{"formula": "CsNb2Te4", "sg": "Pmm2", "xc": "vdW-DF3-opt2", "average volume per atom [Å³/atom]": 33.1}
{"formula": "ordered SnSe0.5S0.5", "sg": "Pmn2_1", "case": "start: r²SCAN", "xc": "GW (G0W0@r2SCAN)", "computed E_gap [eV]": 1.08}
{"formula": "Ba2CaI3Cl3", "sg": "P31m", "xc": "r2SCAN+rVV10", "computed E_gap [eV]": 4.24}
{"formula": "Nb2GeB2", "sg": "P-6m2", "xc": "r²SCAN", "room-temperature resistivity [μΩ-cm]": 18.9}